When undoped K2CdSnS4 (monoclinic) is measured, the band gap is 2.2 eV.
Task: estimate the HSE06 result for I substituting for S (site 2 of 2) in K2CdSnS4 (C2) (4.17% I).
Answer: calculated widest band gap in the vicinity of the Fermi level 1.203 eV, calculated energy separation between the highest filled and lowest empty states 1.102 eV, total magnetization of the cell 1 μB and highest spin moment of any atom 0.196 μB

Task: estimate the PBEsol result for a slab model of the (100) surface of BrHSTl2 (about 12 Å thick (on the ordered crystal's own axes), with In for the outermost Tl).
Answer: E_vac − E_VBM 4.78 eV